Task: estimate the ωB97X-D3(BJ) result for the gas-phase ligand-exchange reaction Hf(CH3)F3 + Al(CH3)3 → Hf(CH3)2F2 + Al(CH3)2F.
Answer: Hf-F distance (reacting bond in the first reactant) 1.91 Å, Hf-F Mayer bond order (reacting bond in the first reactant) 0.98, Hirshfeld charge on the Hf in the first reactant 0.97 e, Al-C distance (reacting bond in the second reactant) 1.96 Å, Al-C Mayer bond order (reacting bond in the second reactant) 1.05 and Hirshfeld charge on the Al in the second reactant 0.59 e

Task: estimate the ωB97X-D3(BJ) result for the gas-phase ligand-exchange reaction HfH3F + BH3 → HfH4 + BH2F.
Answer: Hf-F distance (reacting bond in the first reactant) 1.89 Å, Hf-F Mayer bond order (reacting bond in the first reactant) 1.04, Hirshfeld charge on the Hf in the first reactant 0.81 e, B-H distance (reacting bond in the second reactant) 1.20 Å, B-H Mayer bond order (reacting bond in the second reactant) 0.98 and Hirshfeld charge on the B in the second reactant 0.18 e